Calculated properties

We ran r2SCAN on HoBO3 (R-3c) (remark: 4f levels left out) and found that its calculated VBM–CBM gap is 5.89 eV.